We ran r2SCAN+D3 on K(NH3)2NH2 in C2221 and found that its density is 1.39 g/cm³ and its energy above competing phases is -8 meV/atom.